Calculated properties

- diamond cubic Si (space group Fd-3m), Sb on Si's site next to interstitial O, charge +1, C1 but nearly Cs symmetry: PBEsol at r2SCAN's lattice mean bond length d_O–Si from the defect O to its 2 nearest Si atoms (64-atom host supercell, 1×1×1 k-mesh) 1.630 Å
- 4H-SiC (space group P63mc), Al on Si's site next to O on C's site, 4H polytype, charge -1, C1 symmetry: HSE06 at r2SCAN's lattice (remark: the structure may be metastable in r2SCAN) average O–Si bond length over 2 bonds to the defect O 1.728 Å